* Ir (001)/KCl (110) stack: r2SCAN+rVV10 spacing 2.51 Å
* tetragonal AcOBr (001) grown on tetragonal FeGa<sub>3</sub> (001): r2SCAN+rVV10 work of separation 0.30 J/m², shortest distance across 3.37 Å, interface dipole -0.17 eV
* tetragonal LaOBr (001) grown on cubic CoSi<sub>2</sub> (110): r2SCAN+rVV10 (remark: this method missed its lab check) static permittivity of the film's bulk crystal along the normal 11.1, electronic permittivity of the film's bulk crystal along the normal 4.27
* cubic Bi<sub>2</sub>Sn<sub>2</sub>O<sub>7</sub> (110) grown on cubic ScPtSb (110): r2SCAN+rVV10 work of separation 1.41 J/m², shortest distance across 1.89 Å, interface dipole -0.08 eV
* tetragonal Cu<sub>2</sub>ZnSnS<sub>4</sub> (100)/triclinic HfZrO<sub>4</sub> (001) [baddeleyite (001)] stack: r2SCAN+rVV10 with HSE06 band edges valence offset (film less substrate) 2.19 eV, conduction offset (film less substrate) -1.85 eV
* F-43m CdS(100) on P63/mmc MoTe2(0001): r2SCAN+rVV10 work of separation 0.33 J/m², shortest distance across 3.12 Å, interface dipole 0.45 eV
* Al (001)/YAlO<sub>3</sub> (001) stack: r2SCAN+rVV10 spacing 1.87 Å
* Au (001)/rutile-structured GeO<sub>2</sub> (100) stack: r2SCAN+rVV10 spacing 2.40 Å